When a neutral K-on-In antisite in KIn2Ga2 (I4/mmm) (25-atom cell, from the pure elements) is calculated with DFT-r2SCAN, the defect formation enthalpy ΔH$_f$ is 1.16 eV. We ran DFT-PBE on neutral aluminum on the scandium site (AlSc) (site 1 of 2) in AlInSc$_2$N$_4$ (Cm) (32-atom supercell, referenced to the pure elements) and found that its defect formation enthalpy ΔH$_f$ is 1.90 eV. When the neutral tellurium vacancy (VTe) (3-fold site) in Sb$_2$STe$_2$ (R3m) (35-atom supercell, referenced to the pure elements) is calculated with vdW-DF-cx (remark: doubtful: it includes the strain energy of another functional's geometry), the defect formation enthalpy ΔH$_f$ is 1.61 eV. We ran DFT-PBE on the neutral silver vacancy (VAg) in AlAgRbKF$_6$ (F$\bar{4}$3m) (40-atom supercell, referenced to the pure elements) (remark: doubtful: it includes the strain energy of another functional's geometry) and found that its defect formation enthalpy ΔH$_f$ is 0.34 eV. When a neutral O vacancy (next to 1 Tc) in Ag2ReTcO8 (I-4) (24-atom cell, from the pure elements) is calculated with SCAN (remark: doubtful: it includes the strain energy of another functional's geometry), the defect formation enthalpy ΔH$_f$ is 3.59 eV. When the neutral selenium vacancy (VSe) (site 2 of 2) in SnSSe (P3m1) (24-atom supercell, referenced to the pure elements) is calculated with PBE+D3(BJ), the defect formation enthalpy ΔH$_f$ is 1.31 eV. When neutral boron on the silicon site (BSi) in Ti$_6$BSi$_2$ (P$\bar{6}$2m) (27-atom supercell, referenced to the pure elements) is calculated with LAK (remark: doubtful: it includes the strain energy of another functional's geometry), the defect formation enthalpy ΔH$_f$ is 1.47 eV. When neutral tellurium on the selenium site (TeSe) (next to 3 Mo) in MoTaSe$_2$Te$_2$ (P3m1) (24-atom supercell, referenced to the pure elements) is calculated with PET-OMat-S (machine-learned potential) (remark: doubtful: it includes the strain energy of another functional's geometry), the defect formation enthalpy ΔH$_f$ is 0.49 eV. We ran DFT-PBE on the neutral indium vacancy (VIn) in InGaSb$_2$ (P3m1) (36-atom supercell, referenced to the pure elements) (remark: doubtful: it includes the strain energy of another functional's geometry) and found that its defect formation enthalpy ΔH$_f$ is 0.65 eV. When neutral arsenic on the nickel site (AsNi) (next to 3 As and 3 Se) in Ni$_4$As$_3$Se$_5$ (R3) (24-atom supercell, referenced to the pure elements) is calculated with WC (remark: doubtful: it includes the strain energy of another functional's geometry), the defect formation enthalpy ΔH$_f$ is 1.90 eV. When neutral hydrogen at an interstitial site (H$_\text{i}$) in WZ aluminium arsenide (in the arsenic-rich limit, using a cell of 36 atoms) is calculated with DFT (LDA) (remark: doubtful: it includes the strain energy of another functional's geometry), the defect formation enthalpy ΔH$_f$ is 1.52 eV. When the neutral aluminum vacancy (VAl) (site 1 of 2) in Al$_3$InNAs$_3$ (Cm) (32-atom supercell, referenced to the pure elements) is calculated with DFT-PBEsol, the defect formation enthalpy ΔH$_f$ is 3.69 eV.